First-principles data

formula, case, functional, remark, result
RhAl(110)/wz-AlN(0001)/RhAl(110) stack in short circuit, "8 cation planes thick, CsCl-type RhAl strained to fit the film, abrupt single-domain model, polarized from bottom to top, with one N vacancy in the outermost layer at the top interface, one per 83 Å², neutral cell, planes counted from the interface that the polarization points away from", r2SCAN+rVV10, not checked against measurements; the electrode is strained by up to 6.4%, out-of-plane polar offset Δz(cation–anion) at cation plane 7 0.59 Å; out-of-plane polar offset Δz(cation–anion) at cation plane 8 0.64 Å
short-circuited Pt(001)/BaTiO3(001)/Pt(001) capacitor with a tetragonal P4mm film, "17 cation planes thick, ending in BaO, fcc Pt strained to fit the film, abrupt single-domain model, with Sr in place of all the outermost cations at its top interface, polarized toward the top interface, planes counted from the interface that the polarization points away from", r2SCAN+rVV10, not checked against measurements, out-of-plane polar offset Δz(cation–anion) at cation plane 7 0.12 Å; out-of-plane polar offset Δz(cation–anion) at cation plane 8 0.14 Å; out-of-plane polar offset Δz(cation–anion) at cation plane 9 0.12 Å; out-of-plane polar offset Δz(cation–anion) at cation plane 10 0.14 Å; out-of-plane polar offset Δz(cation–anion) at cation plane 11 0.12 Å; out-of-plane polar offset Δz(cation–anion) at cation plane 12 0.14 Å
wurtzite Al0.67Sc0.33N(0001) film sandwiched between Ti-terminated TiN(111) electrodes under short-circuit conditions, "8 cation planes thick, ordered alloy with zigzag chains of the rarer cation, rock-salt TiN strained to fit the film, abrupt single-domain model, with Hf in place of all the outermost cations at its top interface, polarized away from the top interface, planes counted from the interface that the polarization points away from", r2SCAN+rVV10, not checked against measurements; the electrode is strained by up to 5.6%, out-of-plane polar offset Δz(cation–anion) at cation plane 7 0.53 Å; out-of-plane polar offset Δz(cation–anion) at cation plane 8 0.56 Å
wurtzite AlN(0001) capacitor with short-circuited Al(111) electrodes, "8 cation planes thick, fcc Al strained to fit the film, abrupt single-domain model, polarized from bottom to top, with one N vacancy in the layer of cation plane 6 from the bottom, one per 58 Å², neutral cell, planes counted from the interface that the polarization points away from", r2SCAN+rVV10, not checked against measurements; an electrode reconstructed, out-of-plane polar offset Δz(cation–anion) at cation plane 7 0.64 Å; out-of-plane polar offset Δz(cation–anion) at cation plane 8 0.67 Å
wurtzite Al0.67Sc0.33N(0001) capacitor with short-circuited W(110) electrodes, "8 cation planes thick, ordered alloy with zigzag chains of the rarer cation, bcc W strained to fit the film, abrupt single-domain model, with 1 N added for each outermost cation at its top interface, polarized away from the top interface, planes counted from the interface that the polarization points away from", r2SCAN+rVV10, not checked against measurements; an electrode reconstructed, out-of-plane polar offset Δz(cation–anion) at cation plane 7 0.46 Å; out-of-plane polar offset Δz(cation–anion) at cation plane 8 0.49 Å